- Sn2NbSSe5, 2D sheet, +2% equibiaxial in-plane strain: PBE average DOS within approximately ±0.2 eV of the Fermi level 0.227 states/eV per atom, strain energy per atom 6.615 meV/atom, mean normal membrane stress (tension positive) 1.287 N/m
- Co2GaAl intermetallic (P4/mmm, No. 123), +2% biaxial strain parallel to (110), zero out-of-plane strain: RPBE average DOS within approximately ±0.2 eV of the Fermi level 0.591 states/eV per atom, ⟨v_F⟩ 2.397 10⁵ m/s, strain energy per atom 11.33 meV/atom, half-trace of the in-plane stress tensor (compression negative) 7.101 GPa
- SnSiGe2 (R3m, No. 160): r2SCAN (remark: doubtful) average DOS within approximately ±0.2 eV of the Fermi level 0.021 states/eV per atom
- vanadium nitride (P-6m2, No. 187), lattice fixed to that of TaN: PW91 (remark: doubtful) average DOS within approximately ±0.2 eV of the Fermi level 0.194 states/eV per atom
- rubidium potassium rhodium fluoride RbKRhF6 (F-43m, No. 216), +1.5% uniaxial strain parallel to [001]: PBEsol average DOS within approximately ±0.2 eV of the Fermi level 0.801 states/eV per atom, near-E_F spin polarization -99.38 %, maximum site-projected spin moment 0.685 μB
- CuZr2 intermetallic (C2/m, No. 12): PBE average DOS within approximately ±0.2 eV of the Fermi level 1.000 states/eV per atom
- PdPtSn2 (Pmn21): SCAN average DOS within approximately ±0.2 eV of the Fermi level 0.230 states/eV per atom
- lithium cadmium hydride LiCdH2 (P4/mmm, No. 123), at a pressure of 10 GPa: vdW-DF-cx average DOS within approximately ±0.2 eV of the Fermi level 0.152 states/eV per atom, ⟨v_F⟩ 9.857 10⁵ m/s
- VSr2SbO6 (P4/mmm, No. 123): PBE average DOS within approximately ±0.2 eV of the Fermi level 0.218 states/eV per atom, near-E_F spin polarization 90.41 %, maximum site-projected spin moment 1.734 μB
- rocksalt indium nitride (Fm-3m, No. 225): revPBE (remark: doubtful) average DOS within approximately ±0.2 eV of the Fermi level 0.016 states/eV per atom
- ZnMgGeSb2 (P-6m2, No. 187), at a pressure of 1.5 GPa: WC average DOS within approximately ±0.2 eV of the Fermi level 0.356 states/eV per atom
- B2 ZrRu (Pm-3m): PBEsol average DOS within approximately ±0.2 eV of the Fermi level 0.298 states/eV per atom, Voigt–Reuss–Hill shear modulus 86.22 GPa, E_VRH 226.4 GPa, elastic stiffness c11 361.7 GPa, elastic stiffness c12 121.7 GPa, elastic stiffness c44 68.93 GPa
- HfTiSi (F-43m): r2SCAN+rVV10 average DOS within approximately ±0.2 eV of the Fermi level 2.335 states/eV per atom, ⟨v_F⟩ 1.693 10⁵ m/s
- InAl2Bi3 intermetallic (P3m1, No. 156): PBE average DOS within approximately ±0.2 eV of the Fermi level 0.539 states/eV per atom
- Pd7Ga3 (C2/m), -2% biaxial strain in the (001) plane: PBE average DOS within approximately ±0.2 eV of the Fermi level 0.290 states/eV per atom, strain energy per atom 8.551 meV/atom, half-trace of the in-plane stress tensor (compression negative) -4.629 GPa
- hcp palladium: r2SCAN (remark: doubtful: the average over energy may be far from the value at the Fermi level itself, and can even change the other way) average DOS within approximately ±0.2 eV of the Fermi level 2.200 states/eV per atom